Computed values

rev-vdW-DF2//r2SCAN+rVV10 gives MoOCl4 adsorbed on (-111) facet of monoclinic HfO2 bearing 2.3 terminal and 6.9 bridging chlorine atoms per square nanometer (1.31 nm² supercell) (remark: not checked against measurements; includes the strain of a crowded layer) an E_ads of the molecule (negative = bound) of -0.52 eV.
DFT (r2SCAN) predicts that Si (space group #227) (one-dimensional strain normal to (110), laterally clamped) has a length of the most stretched Si–Si bond at 33% tensile strain of 2.871 Å.
RPBE//r2SCAN+rVV10 predicts that an inhibitor layer of N,N-dimethylaniline (bound by PhNMe2 → C8H10N* + ½ H2) on bare (110) face of tungsten (1.48 nm² supercell) (remark: r2SCAN+rVV10 missed its lab check on layers' densities and losses) has a full-layer coverage, until sites run out or further molecules gain over 2.0 eV less than the first of 2.0 molecules per nm².
hybrid DFT (HSE06) predicts that Cr-doped tetragonal (P42/nmc) Hf0.5Zr0.5O2 with Cr on 6.25% of cation sites and compensating vacancies on 1.56% of O sites (fully relaxed Hf15Zr15Cr2O63 supercell, one special quasi-random structure) (remark: the same calculation in r2SCAN+rVV10 missed its lab check; the tetragonal cell is distorted, and is tetragonal only on average) has a mean static dielectric constant at fixed strain of 33.5, a lowest principal clamped static permittivity ε^S of 19.4, an intermediate principal static dielectric constant at constant strain of 36.7 and a largest principal low-frequency dielectric constant, clamped (fixed strain) of 44.4.
transition-state theory on r2SCAN+rVV10 predicts that the reaction O-H* + InCp → O-In* + CpH (first ligand exchange) on hydroxylated β-Ga2O3(010) surface (5.8 terminal OH nm⁻², 5.8 bridging OH nm⁻²) (1.37 nm² surface cell) (remark: this method missed its lab check on barriers) has a log10 of the rate coefficient in s⁻¹ for crossing the barrier out of the adsorbed state at 300 °C of 8.5 and a log10 of the rate coefficient in s⁻¹ for crossing the barrier out of the adsorbed state at 400 °C of 9.1.
DFT (r2SCAN) predicts that Ge (space group Fd-3m) (in tension along [100], other stresses relaxed) has a length of the most stretched Ge–Ge bond at 12.5% tensile strain of 2.531 Å, a length of the most stretched Ge–Ge bond at 15% tensile strain of 2.549 Å, a length of the most stretched Ge–Ge bond at 17.5% tensile strain of 2.568 Å, a length of the most stretched Ge–Ge bond at 20% tensile strain of 2.586 Å, a length of the most stretched Ge–Ge bond at 22.5% tensile strain of 2.605 Å and a length of the most stretched Ge–Ge bond at 25% tensile strain of 2.623 Å.
hybrid DFT (HSE06) predicts that the P21/c monoclinic phase of Hf0.5Zr0.5O2 with Ge dopants occupying 18.8% of cation sites (fully relaxed Hf13Zr13Ge6O64 supercell, one special quasi-random structure) (remark: the monoclinic phase is strongly distorted) has a mean static dielectric constant at fixed strain of 17.9, a lowest principal clamped static permittivity ε^S of 15.1, an intermediate principal static dielectric constant at constant strain of 18.5 and a largest principal low-frequency dielectric constant, clamped (fixed strain) of 20.1.
PBE0-D3(BJ)//ωB97X-D3(BJ) gives the gas-phase dissociative ionization e⁻ + GaMe2(dmae) → GaMe(dmae) + CH3⁺ + 2 e⁻ (dmae: 2-dimethylaminoethoxo) (remark: not checked against measurements) a thermochemical threshold at 0 K of 13.18 eV.
DFT (r2SCAN) gives a-In-Zn-O with an In:Zn atomic ratio of 1:3 (remark: a learned potential made the glass; sensitive to soft modes) an ionic part of the static dielectric constant of 9.3.
r2SCAN-D4//ωB97X-D3(BJ) predicts that dissociative ionization of gas-phase RuCl2(CO)3 by electron impact to give RuCl(CO)3⁺ + Cl + 2e⁻ (remark: not checked against measurements) has a thermochemical threshold at 0 K of 11.13 eV.
DFT (r2SCAN) gives N in an interstitial position (N_{i}) in ZrHfO4 (space group #7) (polar orthorhombic phase, Hf and Zr in alternate (001) planes, charge -3, on the O site with 2 Zr at 2.04 to 2.16 Å and 1 Hf at 2.13 Å, atom: N with 2 Hf at 2.07 to 2.14 Å, 2 Zr at 2.10 to 2.24 Å and 4 O at 2.32 to 2.53 Å, part of the defect) (remark: metastable, as the same atoms form a lower defect) a ground-state partial charge on nitrogen from Bader analysis of -1.60 e.
RPBE predicts that interstitial O at the coincidence interface of C54 TiSi2(001) with Si-terminated 3C-SiC(111) (one solute per 0.59 nm² of interface, 3:7 surface-cell match, rotation angle 10.7°, SiC under 1.6% and 1% in-plane strain, a shortest, c longest) (remark: the same calculation in r2SCAN missed its lab check; an idealized interface, with no sites tried inside the SiC) has a free-surface minus interface segregation energy per solute atom (Rice-Wang, negative = embrittling), with the solute on the TiSi2 fracture surface of -1.12 eV.
rev-vdW-DF2 predicts that cyclo[C(CH2CH3)(SiI)CHCHCHCH] adsorbed on Si-terminated CoSi2(111) (remark: this method missed its lab check) has an E_f (vs. CH4(g), SiH4(g), HI(g), H2(g)) of 4.98 eV.
RPBE//rev-vdW-DF2 predicts that Al(CH3CH(CH2)CH3)3* + IrF6* → Al(CH3CH(CH2)CH3)3F* + IrF5* on the Al/Ir-terminated IrAl(110) surface (remark: this method puts whole depositions too far uphill; the surface itself rearranges; a bond is so stretched that an adsorbate may be little more than its pieces) has a reaction energy with each species adsorbed separately of -3.16 eV.
DFT (r2SCAN) predicts that a freestanding 0.87-nm-diameter nanowire oriented along the [0001] direction of TaN (space group #187) (modeled as a periodic Ta8N8 cell of 16 atoms) has a fraction of bulk bonds broken in the ideal cut (bond cutoff 2.67 Å) of 21 % and a ratio of undercoordinated to total atoms N_uc/N_tot for the ideal bulk truncation of 62 %.
r2SCAN-D4/SMD//B3LYP-D4 gives the aqueous oxidation of the Ge-H bond of GeH(GeH3)2-H (a cluster model of germanium) by HOCl (3 further explicit waters, etchant at 1 mol/L, one-step oxidation) (remark: this method missed its lab check) a reactant-complex free energy at 25 °C, referenced to the free reactants of 27.7 kJ/mol, a Gibbs energy of the transition state relative to the separated reactants (Ge-O forms, H-O forms, Ge-H breaks and O-Cl breaks, 25 °C) of 66.2 kJ/mol and a Gibbs energy ΔG of the post-reactive complex relative to the reactants at infinite separation (25 °C) of -297.6 kJ/mol.
r2SCAN ΔSCF on r2SCAN+rVV10 geometries gives a C atom (in C7H10HfN; bonded to H, 2 C and Hf; one of 5 alike) of the adsorbed product of the step O-Hf(C5H5)(NMe2)2* → O-Hf(C5H5)(NMeCH2)* + HNMe2 (earlier: HfCp(NMe2)3 binds at O-H and loses NMe2 as HNMe2) on α-cristobalite SiO2(101) surface with 4.9 single silanol groups per nm² (at a coverage of 0.61/nm²) (remark: its lab check passed, but had no case like this; the product may have lower forms) a binding energy E_b of the carbon 1s level with respect to the vacuum level of the surface without adsorbates (calibrated to one measured line) of 289.86 eV.
DFT (r2SCAN) gives O vacancy with 2 added F atoms near the amorphous SiO2/amorphous InGaZnO4 interface (5.6 Å into the a-SiO2 from interface 1) (remark: one site in one model; shallow levels aren't counted) a most stable defect charge state with the Fermi energy at the amorphous InGaZnO4 valence-band edge of 1 e and a stable charge state at the CBM of amorphous InGaZnO4 of 0.00 e.
DFT (PBEsol) predicts that a single Ir adatom on Ir(111) with Ru in a quarter of its top layer (remark: not checked against measurements; the added element's arrangement is assumed) has a lowest hopping diffusion barrier of 0.478 eV.
RPBE//r2SCAN+rVV10 gives the reaction Al* + F* + HBr(g) → AlBr* + HF(g) at a top Al atom (originally bonded to 3 F and 3 O) on (0001) surface of fluorinated α-Al2O3, 10.2 F atoms/nm² (reconstructed surface, 1.37 nm² cell) (remark: not checked against measurements; the starting site has a lower form; the surface has many rebuilt forms, and lower ones may exist) a reaction energy of the ligand's uptake of 0.33 eV.
DFT (r2SCAN) predicts that the (0001) I1 intrinsic stacking fault in BeO (space group #186) (remark: not checked against measurements) has a fault energy per unit area of 36.5 mJ/m² and an unrelaxed fault energy of 37.3 mJ/m².
scalar-relativistic LDA predicts that a free pair of neutral rubidium and lead atoms (lowest-energy electronic solution found, vs. two non-interacting atoms) (remark: not checked against measurements) has an E_int at R = 0.8 Å of 698.1 eV, an E_int at R = 0.9 Å of 432.6 eV and an E_int at R = 1 Å of 275.1 eV.
PBE0-D3(BJ) predicts that the gas-phase reaction Ir(thd)(C2H4)2 → Ir(thd)(C2H4) + C2H4 (thd: 2,2,6,6-tetramethyl-3,5-heptanedionato) (remark: not checked against measurements) has a BDE at 298 K of 238.8 kJ/mol and a reaction entropy ΔS_r (298 K, 1 bar) of 187 J/(mol K).
rev-vdW-DF2 predicts that an ordered monolayer of the phosphonic acid C8H19O3P (R-PO(OH)2 → RPO3H* + ½ H2, R = octyl) on bare Ru(0001) (4.54 molecules per nm², 2 per cell) (remark: this kind of calculation missed its lab check) has a monolayer thickness (top atom of the uncoated surface to top atom of the molecules, excluding H) of 11.1 Å.